harmonic transition-state theory on optB88-vdW//rev-vdW-DF2 predicts that the reaction Al(N(CH3)2)* + H* → Al* + HN(CH3)2* on Al-terminated Al3Ti(110) (remark: the same calculation in rev-vdW-DF2 missed its lab check on barriers; the saddle is only one stage's, and another may be higher; a lower minimum lies just before the saddle; DFT didn't follow the whole path) has a log10 of the forward rate constant in s⁻¹ at 200 °C, per site at unit coverages of 0.8, a log10 of the forward rate constant in s⁻¹ at 300 °C, per site at unit coverages of 3.2 and a log10 of the forward rate constant in s⁻¹ at 400 °C, per site at unit coverages of 4.9. harmonic transition-state theory on optB88-vdW//rev-vdW-DF2 gives the reaction Al(C2H5)3I* + TaI4* → Al(C2H5)2I* + Ta(C2H5)I4* on Al-terminated Al3Ta(110) (remark: the same calculation in rev-vdW-DF2 missed its lab check on barriers) a log10 of the forward rate constant in s⁻¹ at 200 °C, per site at unit coverages of -4.5, a log10 of the forward rate constant in s⁻¹ at 300 °C, per site at unit coverages of -1.7, a log10 of the forward rate constant in s⁻¹ at 400 °C, per site at unit coverages of 0.3 and a log10 of the reverse rate constant in s⁻¹ at 300 °C, per site at unit coverages of 4.7.